[r2SCAN+rVV10] methylated a-SiO₂ (SiOCH model) with 2.8 Si-CH₃ and 1.4 OH per nm², reaction OH* + BuNH2 → C4H10N* + H2O (BuNH2 = butylamine), 1.45 nm² surface unit cell (remark: this method missed its lab check on barriers; one patch of a glass that a learned potential made; the slab may have a lower form): activation energy from the adsorbed state = 1.54 eV, ETS − E(separated reactants) = 0.49 eV
[optB88-vdW//r2SCAN+rVV10] clean Cu(111) surface, reaction MoCl5 → MoCl4* + Cl* at a full inhibitor layer of pyridine (bound by pyridine → C5H4N* + ½ H2; 4.7 per nm²), 1.48 nm² surface unit cell (remark: not checked against measurements; from a constrained structure, not a true saddle; the adsorbed precursor is ionized, so this holds only at about one per cell; the inhibitors move aside, over an unknown barrier; the top may be a constrained point on the way into the layer): activation energy from the adsorbed state = 1.52 eV
[r2SCAN+rVV10] clean Si(001)-2×1 with a single As atom immediately beneath the site, reaction AsH3(g) → AsH2* + H* (dissociative adsorption) at the two atoms of one dimer (bare Si and bare Si), surface cell area 2.36 nm² (remark: this method missed its lab check on barriers): activation barrier relative to the adsorbed state = 0.64 eV, saddle-point energy relative to the separated reactants = -0.32 eV, ΔE‡_rev = 2.01 eV
[r2SCAN+rVV10] bare TiN(100) surface, reaction RuCp2 → Ru(C5H5)* + C5H5* (dissociative adsorption), surface cell area 1.16 nm² (remark: this method missed its lab check on barriers; a barrierless path may exist; a higher saddle may lie on the way; its electronic state is in doubt; the saddle covers only a later part of the step): activation barrier relative to the adsorbed state = 0.86 eV, Ea,overall (largest energy increase from any state to a later one) = 0.86 eV
[r2SCAN+rVV10] W(110) with 0.9 Br per nm² on its terrace, etch step *WBr2 + *Br → WBr3(g) (the W is an adatom, and takes Br from the terrace), 1.13 nm² cell (remark: not checked against measurements): E_act = 1.44 eV, reverse activation energy from the adsorbed products = 0.27 eV
[HSE06-D3(BJ)//r2SCAN+rVV10] clean Si(001) 2×1, reaction SiH2(g) → SiH2* (addition to dangling bonds; the Si atom bridges the two sites) at neighbouring atoms of two dimers in one row (bare Si and bare Si), surface cell area 2.36 nm² (remark: r2SCAN+rVV10 missed its lab check on barriers; a lower path may exist; a state with two lone dangling bonds may have a lower, spin-polarized form): activation barrier relative to the adsorbed state = 1.16 eV, ΔE‡_rev = 1.11 eV
[ωB97M-V//r2SCAN+rVV10] H-covered, 2×2-reconstructed InP(001) surface, reaction Zn(C2H5)2(g) + H* → ZnC2H5* + C2H6(g) (exchange with a surface group; the molecule's C atom bonds to the surface group's H atom, and the rest of the molecule stays on the surface) at a surface P atom, one H per dimer, 1.39 nm² cell (remark: not checked against measurements): activation barrier relative to the adsorbed state = 1.34 eV, saddle-point energy relative to the separated reactants = 0.55 eV, reverse activation energy from the adsorbed products = 2.17 eV, overall reaction barrier, maximum energy rise from any state to a subsequent state, including product desorption = 1.34 eV
[rev-vdW-DF2//r2SCAN+rVV10] (0001) surface of β-Si₃N₄ with 6.0 OH and 6.0 NH groups per square nanometre, reaction O-H* + Ru(PhEt)(Et-chd) → O-Ru(Et-chd)(PhEt·H)* (Ru(PhEt)(Et-chd) = (1-ethyl-1,4-cyclohexadiene)(ethylbenzene)ruthenium), 1.50 nm² surface unit cell (remark: r2SCAN+rVV10 missed its lab check on barriers; a lower path may exist; the slab has a lower form): activation energy from the adsorbed state = 1.28 eV, ETS − E(separated reactants) = 0.52 eV
[r2SCAN+rVV10] 2×1-reconstructed Si(001), otherwise H-terminated, reaction Ge2H5* → GeH* + GeH4(g) (elimination from an adsorbed fragment; the group's GeH3 leaves with one of its own H atoms) at the two atoms of one dimer (Ge-Ge2H5 and Ge-H), surface cell area 2.36 nm² (remark: not checked against measurements; the saddle covers only part of the step): activation barrier relative to the start of the reaction pathway = 1.50 eV, reverse barrier from an intermediate = 0.11 eV, overall reaction barrier, maximum energy rise from any state to a subsequent state, including product desorption = 1.66 eV
[ωB97M-V//r2SCAN+rVV10] otherwise clean Al₀.₅Ga₀.₅As(110) surface, reaction H* + H* → H2(g) (recombinative desorption) at two bonded surface atoms (Ga-H and As-H), surface cell area 1.36 nm² (remark: r2SCAN+rVV10 missed its lab check on barriers; a higher saddle may lie on the way; one random arrangement of the alloy): E_act = 1.64 eV, reverse activation energy from the adsorbed products = 1.54 eV
[ωB97M-V//r2SCAN+rVV10] OH-terminated amorphous Ta₂O₅ (4.7 OH nm⁻²), reaction SiMe2(NMe2)2 → SiMe2(NMe2)* + NMe2* (SiMe2(NMe2)2 = bis(dimethylamino)dimethylsilane), 1.27 nm² surface unit cell (remark: r2SCAN+rVV10 missed its lab check on barriers; one patch of a glass that a learned potential made; the slab has a lower form): activation energy from the adsorbed state = 0.79 eV, ETS − E(separated reactants) = -0.53 eV
[RPBE//r2SCAN+rVV10] fluorinated monoclinic HfO2(-111), with 18.3 F per nm², ligand transfer F* + SiCl2(CH3)2 → Cl* + SiFCl(CH3)2, which hands Cl to a top Hf atom (originally bonded to 5 F and 3 O), 1.31 nm² cell (remark: r2SCAN+rVV10 missed its lab check on barriers; a lower path may exist; the starting site has a lower form; the surface is metastable, as it has a lower form): activation barrier relative to the adsorbed state = 1.94 eV, transition-state energy vs. reactants at infinite separation = 2.27 eV, reverse barrier from an intermediate = 0.63 eV
[r2SCAN+rVV10] bare Co(0001), reaction Ru(EtCp)(NC4H4) → Ru(EtCp)* + NC4H4* (Ru(EtCp)(NC4H4) = (ethylcyclopentadienyl)(pyrrolyl)ruthenium), 0.84 nm² cell (remark: this method missed its lab check on barriers; crowded by its periodic images; from a constrained structure, not a true saddle; the adsorbed molecule has a nearly broken bond): activation energy from the adsorbed state = 0.81 eV
[r2SCAN+rVV10] amorphous Al₂O₃ with a surface F coverage of 7.2 nm⁻², etch step *AlF2 + HCl(g) → *AlF2-Cl + H (on 1 O) (HCl splitting its H-Cl bond), Al site with initial bonds d(Al–F) = 1.65 and 1.72 Å, d(Al–O) = 1.79 and 1.82 Å, A_cell = 1.11 nm² (remark: not checked against measurements; one patch of a glass that a learned potential made; one site of one small amorphous model; the surface is metastable, as it has a lower form): activation barrier relative to the adsorbed reactants = 0.83 eV, relative TS energy (separated reactants = 0) = 0.15 eV, backward activation energy Ea,b = 0.43 eV
[rev-vdW-DF2//r2SCAN+rVV10] clean (111) surface of germanium in its 2×2 adatom reconstruction, reaction B2H6(g) → BH3* + BH3(g) (dissociative adsorption; one BH3 stays on the Ge rest atom) at an adatom and the nearest rest atom (bare Ge and bare Ge), surface cell area 1.66 nm² (remark: r2SCAN+rVV10 missed its lab check on barriers; the products lie above the transition state; the saddle covers only part of the step): activation barrier relative to the adsorbed state = 0.36 eV, saddle-point energy relative to the separated reactants = 0.08 eV, overall reaction barrier, maximum energy rise from any state to a subsequent state, including product desorption = 1.21 eV
[rev-vdW-DF2//r2SCAN+rVV10] a-Si₂N₂O with mixed termination (1.7 NH₂ + 3.4 OH + 3.4 NH per nm²), reaction O-H* + SiMe3(NMe2) → O-SiMe3* + HNMe2 (SiMe3(NMe2) = (dimethylamino)trimethylsilane), 1.18 nm² surface unit cell (remark: r2SCAN+rVV10 missed its lab check on barriers; its edge-sharing tetrahedra may be unusually reactive; one patch of a glass that a learned potential made; the slab has a lower form): activation energy from the adsorbed state = 0.45 eV, ETS − E(separated reactants) = -0.27 eV